Calculated properties

crystal & theory & remark & thermodynamic threshold (T = 0 K) [eV] \\
\hline
electron-induced heterolytic cleavage PHBr → PH⁺ + Br⁻ in the gas phase & r2SCAN-D4//ωB97X-D3(BJ) & not checked against measurements & 9.89 \\